Computed values

According to PBEsol, B7NAs6 [I-4m2] (remark: doubtful: the gap is so narrow that the bands may be inverted) has an electron effective mass of 0.29 electron masses.